According to GGA-PBEsol, Pt₂Ge₃ [P3̄m1, No. 164] has a density of states N(E) averaged over approximately EF ± 0.2 eV of 0.468 states/eV per atom.
According to GGA-PBEsol, NbPt₂Ni [I4/mmm, No. 139] (on the lattice of HfPt2Ni) has a density of states N(E) averaged over approximately EF ± 0.2 eV of 0.511 states/eV per atom, a Fermi velocity averaged over the Fermi surface of 4.186 10⁵ m/s, a Voigt–Reuss–Hill shear modulus of 103.5 GPa, a Hill Young's modulus EH of 268.4 GPa, a stiffness matrix element C11 of 308.3 GPa and a stiffness matrix element C12 of 175.2 GPa.
At the HISS level, MnAu₃Cd [P2₁/m, No. 11] shows a density of states N(E) averaged over approximately EF ± 0.2 eV of 0.249 states/eV per atom, a spin polarisation near the Fermi level of -8.38 % and a largest local spin magnetic moment μ_spin of 4.607 μ_B.
According to rVV10, VBSe [R3̄m, No. 166] has a density of states N(E) averaged over approximately EF ± 0.2 eV of 0.365 states/eV per atom.
According to r²SCAN, TaRh₂Al [P4/mmm, No. 123] (-2% uniaxial strain along [110]) has a density of states N(E) averaged over approximately EF ± 0.2 eV of 0.467 states/eV per atom, a Fermi velocity averaged over the Fermi surface of 6.352 10⁵ m/s, an energy difference ΔE with respect to the unstrained lattice of 4.251 meV/atom and a σ_uniaxial (tensile > 0) of -4.771 GPa.
At the SCAN level, Hf₂W₇ [P3̄m1, No. 164] shows a density of states N(E) averaged over approximately EF ± 0.2 eV of 0.660 states/eV per atom.
According to GGA-PBEsol, Au₂AgCo₂Zn₂ [C2/m, No. 12] (remark: doubtful: it relaxed to a cell whose proportions differ from the given one's by over 8%) has a density of states N(E) averaged over approximately EF ± 0.2 eV of 0.776 states/eV per atom, a spin polarisation near the Fermi level of -53.55 % and a largest local spin magnetic moment μ_spin of 1.424 μ_B.
According to r²SCAN, SrPtCd₆ [P4/mmm, No. 123] has a density of states N(E) averaged over approximately EF ± 0.2 eV of 0.468 states/eV per atom.
According to optB88-vdW, Ti5Al2C3 [R-3m] (+2% biaxial strain in the (11-20) plane) has a density of states N(E) averaged over approximately EF ± 0.2 eV of 0.352 states/eV per atom.
According to r²SCAN, Ni₂AgSn₆ [C2/m, No. 12] has a density of states N(E) averaged over approximately EF ± 0.2 eV of 0.429 states/eV per atom.
At the r2SCAN+rVV10 level, InGeSb [P6₃mc, No. 186] shows a density of states N(E) averaged over approximately EF ± 0.2 eV of 0.394 states/eV per atom.
According to mBEEF, MoAg [R-3m] has a density of states N(E) averaged over approximately EF ± 0.2 eV of 0.716 states/eV per atom, a Fermi velocity averaged over the Fermi surface of 6.334 10⁵ m/s and an energy difference ΔE with respect to the Pmma phase of 20.99 meV/atom.
According to HSE, Nb₃Al₂Mo₄ [P3̄m1, No. 164] (-1.5% uniaxial strain along [1-100]) (remark: doubtful: the k-mesh, or the interpolation on it, may be too coarse) has a density of states N(E) averaged over approximately EF ± 0.2 eV of 0.425 states/eV per atom.
At the GGA-PBEsol level, Heusler FeCo₂Ga shows a density of states N(E) averaged over approximately EF ± 0.2 eV of 0.286 states/eV per atom, a Fermi velocity averaged over the Fermi surface of 5.955 10⁵ m/s, a spin polarisation near the Fermi level of 51.26 %, a Voigt–Reuss–Hill shear modulus of 96.55 GPa, a Hill Young's modulus EH of 252.2 GPa and a stiffness matrix element C11 of 284.5 GPa.
According to r²SCAN, Ag3Sn [P63/mmc] (-1.6% biaxial strain in the (10-10) plane) (remark: doubtful) has a density of states N(E) averaged over approximately EF ± 0.2 eV of 0.259 states/eV per atom.
At the HSE level, hexagonal zirconium monoxide [P6̄2m, No. 189] (at 10 GPa) shows a density of states N(E) averaged over approximately EF ± 0.2 eV of 0.015 states/eV per atom.
According to r²SCAN, ReFe [Pmma, No. 51] (on the lattice of MnFe) has a density of states N(E) averaged over approximately EF ± 0.2 eV of 0.723 states/eV per atom and a Fermi velocity averaged over the Fermi surface of 4.984 10⁵ m/s.
At the GGA-PBEsol level, HfN [P63/mmc] (-1.5% uniaxial strain along [0001]) shows a density of states N(E) averaged over approximately EF ± 0.2 eV of 0.241 states/eV per atom, an energy difference ΔE with respect to the unstrained lattice of 4.611 meV/atom and a σ_uniaxial (tensile > 0) of -8.299 GPa.
According to rSCAN, indium monotelluride (InTe) [Fm3̄m, No. 225] (at 1.5 GPa) has a density of states N(E) averaged over approximately EF ± 0.2 eV of 0.451 states/eV per atom and a Fermi velocity averaged over the Fermi surface of 10.09 10⁵ m/s.
According to HSE, Ge₃Pb₅ [Fmm2, No. 42] has a density of states N(E) averaged over approximately EF ± 0.2 eV of 0.173 states/eV per atom.
At the r2SCAN+D3(BJ) level, Nb₃TeSe₅ [Cm, No. 8] shows a density of states N(E) averaged over approximately EF ± 0.2 eV of 0.390 states/eV per atom.
At the GGA-PBEsol level, Co₃Pd₅ [P4/mmm, No. 123] shows a density of states N(E) averaged over approximately EF ± 0.2 eV of 1.050 states/eV per atom, a spin polarisation near the Fermi level of -69.32 %, a largest local spin magnetic moment μ_spin of 1.988 μ_B and an orbital moment m_orb of the most strongly magnetic element of 0.100 μ_B.
At the WC level, Nb₂Mn [P3̄m1, No. 164] shows a density of states N(E) averaged over approximately EF ± 0.2 eV of 0.758 states/eV per atom.
At the GGA-PBEsol level, Mn2S3 [R-3c] (-1% biaxial strain in the (0001) plane) shows a density of states N(E) averaged over approximately EF ± 0.2 eV of 0.532 states/eV per atom, a largest local spin magnetic moment μ_spin of 2.035 μ_B, an energy difference ΔE with respect to the unstrained lattice of 1.722 meV/atom and a half-trace of the in-plane stress tensor (compression negative) of -1.771 GPa.